Simulation summary

| Formula | Symmetry | Case | Functional | Remark | Minimum hydrogen ion kinetic energy to reach the recoil threshold for any stable defect [eV] | Minimum helium ion kinetic energy to reach the recoil threshold for any stable defect [eV] | Minimum boron ion kinetic energy to reach the recoil threshold for any stable defect [eV] | Minimum fluorine ion kinetic energy to reach the recoil threshold for any stable defect [eV] | Minimum argon ion kinetic energy to reach the recoil threshold for any stable defect [eV] | Minimum arsenic ion kinetic energy to reach the recoil threshold for any stable defect [eV] |
|---|---|---|---|---|---|---|---|---|---|---|
| Al2O3 | - | knocked-on oxygen atom, corundum lattice, primary knock-on atom with 4 bonds to Al, 190-atom simulation cell at 0 K, initial velocity along [-0.2 -0.8 1 -0.17], 61° off the direction of a bond partner, impact parameter 0.9 Å for the Al atom 3.1 Å ahead | r2SCAN molecular dynamics | this method missed its lab check in oxides; from the kinematics of one head-on collision with a free atom | 106 | 37.0 | 24.6 | 23.9 | 29.0 | 40.9 |
| cubic SiGe | F-43m | knocked-on silicon atom, PKA bonded to 4 Ge, 144-atom supercell, T = 0 K, recoil about 3° off [110] and 38° from the direction to a bonded neighbor, impact parameter 0.2 Å with the Si atom 3.9 Å ahead | r2SCAN molecular dynamics | not checked against measurements; from the kinematics of one head-on collision with a free atom | 147 | 45.1 | 24.5 | 20.5 | 20.3 | 24.8 |